First-principles data

## calcium pernitride [I4/mmm, No. 139], (100) face, 10.6 Å film
PBEsol results
avg. NN distance rNN: 1.613 Å
slab thickness d between the centres of the outermost atoms: 9.066 Å
minimum nearest-neighbour distance: 1.206 Å

## Pb₆S₃SeTe₂ [P2/m, No. 10], (110) face, 7.6 Å film
PBE results
avg. NN distance rNN: 2.803 Å
slab thickness d between the centres of the outermost atoms: 7.317 Å
minimum nearest-neighbour distance: 2.677 Å

## rhombohedral Bi [R-3m], (10-11) surface, 11.1 Å film
PBEsol results
avg. NN distance rNN: 3.084 Å
slab thickness d between the centres of the outermost atoms: 9.219 Å
minimum nearest-neighbour distance: 3.080 Å

## ordered Ge₀.₅Si₀.₅O₂ [P2₁, No. 4], (100) face, 4.4 Å film
PBE results
avg. NN distance rNN: 1.658 Å
slab thickness d between the centres of the outermost atoms: 2.490 Å
minimum nearest-neighbour distance: 1.621 Å

## L11 NiCu [R-3m], (10-10) surface, 4.3 Å film
PBEsol results
avg. NN distance rNN: 2.367 Å
slab thickness d between the centres of the outermost atoms: 3.349 Å
minimum nearest-neighbour distance: 2.335 Å

## B2 CoHf, (110) face, 11.1 Å film
PBEsol results
avg. NN distance rNN: 2.599 Å
slab thickness d between the centres of the outermost atoms: 8.805 Å
minimum nearest-neighbour distance: 2.489 Å

## ZrN [P63/mmc], (10-10) surface, 11.0 Å film
PBEsol results
avg. NN distance rNN: 2.236 Å
slab thickness d between the centres of the outermost atoms: 9.617 Å
minimum nearest-neighbour distance: 2.191 Å

## Ru₂Si₂Y [I4/mmm, No. 139], (100) face, 6.2 Å film
PBEsol results
avg. NN distance rNN: 2.487 Å
slab thickness d between the centres of the outermost atoms: 4.171 Å
minimum nearest-neighbour distance: 2.310 Å

## CSi₃ [Fmm2, No. 42], (100) face, 5.1 Å film
PBE results
avg. NN distance rNN: 1.888 Å
slab thickness d between the centres of the outermost atoms: 3.828 Å
minimum nearest-neighbour distance: 1.812 Å

## zinc monoxide [F-43m, No. 216], (110) face, 4.9 Å film
PBE results
avg. NN distance rNN: 1.914 Å
slab thickness d between the centres of the outermost atoms: 3.277 Å
minimum nearest-neighbour distance: 1.876 Å

## β-lanthanum metal, (311) face, 10.8 Å film
PBEsol results
avg. NN distance rNN: 3.505 Å
slab thickness d between the centres of the outermost atoms: 8.882 Å
minimum nearest-neighbour distance: 3.483 Å

## orthorhombic NiGe [Pnma], (010) surface, 3.5 Å film
PBE results
avg. NN distance rNN: 2.389 Å
slab thickness d between the centres of the outermost atoms: 2.650 Å
minimum nearest-neighbour distance: 2.389 Å